DFT results

* C₁₃H₁₄O₇ (space group C2/c): r2SCAN+rVV10 energy separation ΔE to the next valence band 0.00 eV
* CeRb₃Se₈Sm₃ (space group R3̄m): r2SCAN+rVV10 energy separation ΔE to the next valence band 0.00 eV
* Li3PaSe4 (space group P2/c): r²SCAN energy separation ΔE to the next valence band 0.00 eV
* TlBaSBr (space group R3m): r2SCAN+rVV10 energy separation ΔE to the next valence band 0.62 eV